DFT results

K2Mn7Fe4O20(OH)2 (C2/m, monoclinic) by r2SCAN+U → net magnetization 0.3 Bohr magnetons per atom
YBiSnO6 (I4mm, tetragonal) by r2SCAN+rVV10 → crystal density 7.92 g cm⁻³, decomposition energy (negative if stable) 221 meV per atom, cohesive energy 5.01 eV per atom, density of states at the Fermi level 0.10 per eV per atom
KMoO2 (R-3m), double counting: following, kelvin: 600 by r2SCAN+DMFT at 600 K → magnetic-ion contribution to the states at the poorer edge of the DMFT gap (0 if there is no gap or a wide band sets it) 83 %
Ca3Pm3Tl2ON (R3m, rhombohedral) by r2SCAN+rVV10 → formation energy -1.3 eV per atom